Calculated properties

tetragonal rutile vanadium dioxide, (101) surface, d_slab = 9.5 Å by WC -> total magnetic moment per atom 0.33 μB per atom
MnFe2Ni [R-3m] by HSE -> total magnetic moment per atom 2.46 μB per atom
RhPd₃ [I4/mmm], (100) surface, d_slab = 5.8 Å by r²SCAN -> total magnetic moment per atom 0.59 μB per atom
NiAsO₄ [I4₁md], (100) surface, d_slab = 9.3 Å by HSE -> total magnetic moment per atom 0.17 μB per atom
V₃Fe₂ [P4/mmm], (110) surface, d_slab = 4.1 Å by r²SCAN (remark: doubtful) -> total magnetic moment per atom 0.22 μB per atom
UGeTe [I4/mmm], (100) surface, 4.1 Å film by GGA-PBEsol -> total magnetic moment per atom 0.67 μB per atom
HfCrFeAl [F-43m] by r²SCAN -> total magnetic moment per atom 0.75 μB per atom
FeIr2Ni8 [C2/m] by BLYP -> total magnetic moment per atom 0.74 μB per atom
HfTa2Mn3 [P4/mmm], (110) surface, 8.6 Å film by HSE -> total magnetic moment per atom 0.60 μB per atom
Pt2Ni [I41/amd], (001) surface, 17.1 Å film by r²SCAN+rVV10 -> total magnetic moment per atom 0.56 μB per atom
PdNi₃ [R-3m], (11-20) surface, d_slab = 6.4 Å by GGA-PBEsol -> total magnetic moment per atom 0.62 μB per atom
GdP5 [P21/m], (001) surface, 15.5 Å film by r²SCAN (remark: doubtful: the cells may differ in a second way, such as a distortion that only some of them made, so their differences needn't come from the stated change) -> total magnetic moment per atom 1.17 μB per atom